First-principles data

HSE06 predicts that Pb5Bi2Te8 [P-3m1, no. 164] has a calculated band gap of 0.99 eV.
RPBE gives a (001)-oriented surface of cobalt tellurite [Pnma, no. 62] an Ead of H using RPBE of 0.54 eV, a RPBE-calculated adsorption energy E_ads for OOH of 3.893 eV and a RPBE-calculated ΔE_ads(H) − ΔE_ads(OOH) of -3.35 eV.
the study of doping limits (r²SCAN, against HSE06's band edges) predicts that CaSnTeO6 [P312, no. 149] has a p-type pinning energy relative to the VBM of 2.07 eV and an n-type doping limit (E_CBM − EF) of 0.23 eV.
r²SCAN+rVV10 predicts that Hf2SiAsTe2 [P-4m2, no. 115] has a G of 37 GPa and an elastic modulus (E) of 89 GPa.